First-principles data

| Crystal | Theory | Remark | Allen-Feldman thermal conductivity at 300 K [W/(m K)] | Thermal diffusivity at 300 K [mm²/s] |
|---|---|---|---|---|
| amorphous hafnium lanthanum zirconium oxide (Hf₀.₅₃La₀.₃₈Zr₀.₀₉O₁.₈₁) | r2SCAN+rVV10 | a learned potential made the glass; this method failed its lab check; its conductivities tend to be low | 0.783 | 0.332 |
| amorphous silicon aluminum boron oxide (Si₀.₇₁Al₀.₂₃B₀.₀₆O₁.₈₅₅) | r2SCAN+rVV10 | a learned potential made the glass; this method failed its lab check; its conductivities tend to be low | 0.913 | 0.524 |
| amorphous tin gallium magnesium oxide (Sn₀.₆₄Ga₀.₂₇Mg₀.₀₉O₁.₇₇₅) | r2SCAN+rVV10 | a learned potential made the glass; this method failed its lab check; its conductivities tend to be low | 0.825 | 0.330 |
| amorphous hafnium yttrium lanthanum aluminum oxide (Hf₀.₄₈Y₀.₂₅La₀.₁₈Al₀.₀₉O₁.₇₄) | r2SCAN+rVV10 | a learned potential made the glass; this method failed its lab check; its conductivities tend to be low | 0.798 | 0.332 |
| amorphous Te-Sb (31 at.% Sb, balance Te) | r2SCAN+rVV10 | a learned potential made the glass; this method failed its lab check; its conductivities tend to be low | 0.162 | 0.142 |
| amorphous Hf-Nb-O (cation ratio Hf:Nb = 92:8) | r2SCAN+rVV10 | a learned potential made the glass; this method failed its lab check; its conductivities tend to be low | 0.873 | 0.342 |
| amorphous indium gallium germanium oxide (In₀.₄₅Ga₀.₂₈Ge₀.₂₇O₁.₆₃₅) | r2SCAN+rVV10 | a learned potential made the glass; this method failed its lab check; its conductivities tend to be low | 0.734 | 0.302 |
| amorphous Hf87Zr13 oxide | r2SCAN+rVV10 | a learned potential made the glass; this method failed its lab check; its conductivities tend to be low | 0.867 | 0.341 |
| amorphous (Al₀.₅Y₀.₅)₂O₃ | r2SCAN+rVV10 | a learned potential made the glass; this method failed its lab check; its conductivities tend to be low | 0.942 | 0.402 |
| amorphous boron germanium silicon oxide (B₀.₄₄Ge₀.₃₆Si₀.₂O₁.₇₈) | r2SCAN+rVV10 | a learned potential made the glass; this method failed its lab check; its conductivities tend to be low | 0.499 | 0.293 |
| amorphous Te-Si-Se (12 at.% Si and 8 at.% Se, balance Te) | r2SCAN+rVV10 | a learned potential made the glass; this method failed its lab check; its conductivities tend to be low | 0.129 | 0.117 |
| amorphous hafnium aluminum silicon oxide (Hf₀.₄₈Al₀.₂₈Si₀.₂₄O₁.₈₆) | r2SCAN+rVV10 | a learned potential made the glass; this method failed its lab check; its conductivities tend to be low | 0.765 | 0.327 |